Calculated properties

Compound; Space group; System; Theory; E_form [eV]
Ga3Al2B3P8; P222; neutral Al-on-B antisite defect (site 1 of 3), 32-site supercell, all Δμ = 0 relative to the elemental phases; PET-MAD-S 1.6 (machine-learned potential); -1.59